Calculated properties

Calculations on the reaction W(CO)5* → W(CO)4* + CO* on W(110) with rev-vdW-DF2 (remark: this method puts whole depositions too far uphill) yield a reaction energy (each species adsorbed separately) of -0.05 eV.